Calculated properties

zinc-blende InP [F-43m], Be on In's site next to a vacancy of P, charge 0, Cs symmetry by DFT (r2SCAN) -> mean Be–P distance over 3 neighbors of the defect Be atom in a 64-site cell with one k-point 2.171 angstrom, total spin magnetic moment 0 Bohr magnetons